Calculated properties

crystal  space group  theory  maximum on-site magnetic moment [Bohr magnetons]  spontaneous magnetization [T]  energy of the lowest non-ferromagnetic order relative to the ferromagnetic state [meV per magnetic atom]
Sr2MnTeO6  C2/m  r²SCAN+U  4.18  0.00  -31